DFT results

Li2B4O7 (LTB) (I41cd) / PBEsol, Reuss's bound at 300 K / PBEsol-calculated K_Reuss at room temperature 32.8 GPa